formula  symmetry  system  theory  formation energy [eV]
Fr4AuCl3  Cmmm  neutral Cl-on-Au antisite, 32-atom cell, from the pure elements  r2SCAN+D4  -4.02